[r2SCAN meta-GGA] Ca4Cu4SbAs3 (I4mm), at 5 gigapascals: atomic volume = 19 Å^3/atom
[r2SCAN meta-GGA] LuScTi4Co6 (I4/mmm): atomic volume = 14 Å^3/atom
[BEEF-vdW] InAlAsSb (Pmm2), +2.4% uniaxial strain along [010]: atomic volume = 30 Å^3/atom
[r2SCAN+D3(BJ)-ATM] Mo6RhAg (Pm-3): atomic volume = 15 Å^3/atom
[DFT-LDA] AgAu4Sn (F-43m): atomic volume = 19 Å^3/atom
[SevenNet-0+D3(BJ) (machine-learned potential)] BaNiF6 (R-3m), +2% uniaxial strain along [1-100]: atomic volume = 14 Å^3/atom
[DFT-LDA] La2Si3 (Imm2): atomic volume = 24 Å^3/atom
[WC] PdCuO2 (R-3m): atomic volume = 11 Å^3/atom
[DFT (PBEsol)] Cs2K2BeAs2 (R-3m): atomic volume = 38 Å^3/atom
[DFT (PBEsol)] CaLaFe2C2 (Imma): atomic volume = 16 Å^3/atom
[HSE06 hybrid DFT] Ca4BiSe2I (I4/mmm): atomic volume = 30 Å^3/atom
[EAM (force field)] Pt8Ag (I4/mmm): atomic volume = 15 Å^3/atom